Simulation summary

[the study of adsorption in HSE06+D4 (starting from r2SCAN's structures)] LaPd2In(10-13) surface in P6_3/mmc: energy change on hydrogen adsorption using the HSE06 hybrid functional with Grimme's D4 dispersion = -0.67 eV, energy change on sulfur adsorption using the HSE06 hybrid functional with Grimme's D4 dispersion = -2.83 eV, HSE06+D4 adsorption energy difference (H minus S) = 2.16 eV
[the study of adsorption in HSE06+D4 (starting from r2SCAN's structures)] Zr4InN2(130) surface in Cmcm: energy change on hydrogen adsorption using the HSE06 hybrid functional with Grimme's D4 dispersion = -1.50 eV, energy change on nitrogen adsorption using the HSE06 hybrid functional with Grimme's D4 dispersion = -2.62 eV, HSE06+D4 adsorption energy difference (H minus N) = 1.12 eV
[the study of adsorption in HSE06+D4 (starting from r2SCAN+rVV10's structures)] Mg2BiN(0001) surface in R-3m: energy change on hydrogen adsorption using the HSE06 hybrid functional with Grimme's D4 dispersion = -0.44 eV
[the study of adsorption in HSE06+D4 (starting from r2SCAN's structures)] NbWB(111) surface in Cmcm: energy change on hydrogen adsorption using the HSE06 hybrid functional with Grimme's D4 dispersion = -1.28 eV
[the study of adsorption in HSE06+D4 (starting from r2SCAN's structures)] Ca2Pt8Si in P-6m2, (10-10) surface: energy change on hydrogen adsorption using the HSE06 hybrid functional with Grimme's D4 dispersion = -1.35 eV, E_ads of CO (HSE06+D4) = -2.45 eV, hydrogen adsorption energy minus CO adsorption energy from HSE06 with the D4 dispersion correction = 1.10 eV
[the study of adsorption in HSE06+D4 (starting from r2SCAN's structures)] CrVMoO7(010) surface in P-1: energy change on hydrogen adsorption using the HSE06 hybrid functional with Grimme's D4 dispersion = -0.55 eV
[the study of adsorption in HSE06+D4 (starting from r2SCAN+rVV10's structures)] anti-Ruddlesden–Popper Ca4As2O(001) surface: energy change on hydrogen adsorption using the HSE06 hybrid functional with Grimme's D4 dispersion = 1.30 eV
[the study of adsorption in HSE06+D4 (starting from r2SCAN's structures)] double perovskite Ba2MnWO6(111) surface in Fm-3m: energy change on hydrogen adsorption using the HSE06 hybrid functional with Grimme's D4 dispersion = 0.49 eV
[the study of adsorption in HSE06+D4 (starting from r2SCAN's structures)] Li3Ni2In3(0001) surface in R3m: energy change on hydrogen adsorption using the HSE06 hybrid functional with Grimme's D4 dispersion = -0.97 eV, E_ads of CO (HSE06+D4) = -2.13 eV, hydrogen adsorption energy minus CO adsorption energy from HSE06 with the D4 dispersion correction = 1.16 eV
[the study of adsorption in HSE06+D4 (starting from r2SCAN's structures)] Nb2C(211) surface in Pnma: energy change on hydrogen adsorption using the HSE06 hybrid functional with Grimme's D4 dispersion = -1.593 eV
[the study of adsorption in HSE06+D4 (starting from r2SCAN+rVV10's structures)] ordered MoSe0.5S1.5(11-20) surface in P3m1: energy change on hydrogen adsorption using the HSE06 hybrid functional with Grimme's D4 dispersion = -0.87 eV
[the study of adsorption in HSE06+D4 (starting from r2SCAN+rVV10's structures)] Ag2BeSiTe4(110) surface in I-4 (remark: at this coverage): energy change on hydrogen adsorption using the HSE06 hybrid functional with Grimme's D4 dispersion = 0.42 eV
[the study of adsorption in HSE06+D4 (starting from r2SCAN's structures)] CuAu-ordered GaAs0.5P0.5(112) surface in P-4m2: energy change on hydrogen adsorption using the HSE06 hybrid functional with Grimme's D4 dispersion = 0.41 eV
[the study of adsorption in HSE06+D4 (starting from r2SCAN's structures)] Ti2Nb2C3 in R-3m, (10-17) surface: energy change on hydrogen adsorption using the HSE06 hybrid functional with Grimme's D4 dispersion = -1.76 eV
[the study of adsorption in HSE06+D4 (starting from r2SCAN's structures)] SrRu2B2 in Fddd, (111) surface: energy change on hydrogen adsorption using the HSE06 hybrid functional with Grimme's D4 dispersion = -1.032 eV
[the study of adsorption in HSE06+D4 (starting from r2SCAN's structures)] Ti3ON in C2/m, (131) surface: energy change on hydrogen adsorption using the HSE06 hybrid functional with Grimme's D4 dispersion = -0.92 eV
[the study of adsorption in HSE06+D4 (starting from r2SCAN's structures)] Zr4Al2S in C2/m, (31-1) surface: energy change on hydrogen adsorption using the HSE06 hybrid functional with Grimme's D4 dispersion = -1.37 eV
[the study of adsorption in HSE06+D4 (starting from r2SCAN's structures)] Hf3BN2 in Immm, (010) surface: energy change on hydrogen adsorption using the HSE06 hybrid functional with Grimme's D4 dispersion = -0.61 eV
[the study of adsorption in HSE06+D4 (starting from r2SCAN's structures)] Zr3C2(0001) surface in R-3m: energy change on hydrogen adsorption using the HSE06 hybrid functional with Grimme's D4 dispersion = -1.42 eV, energy change on chlorine adsorption using the HSE06 hybrid functional with Grimme's D4 dispersion = -3.21 eV, HSE06+D4 adsorption energy difference (H minus Cl) = 1.79 eV
[the study of adsorption in HSE06+D4 (starting from r2SCAN's structures)] Ni5Zn2Si(114) surface in I4/mmm: energy change on hydrogen adsorption using the HSE06 hybrid functional with Grimme's D4 dispersion = -0.97 eV, energy change on sulfur adsorption using the HSE06 hybrid functional with Grimme's D4 dispersion = -2.17 eV, HSE06+D4 adsorption energy difference (H minus S) = 1.20 eV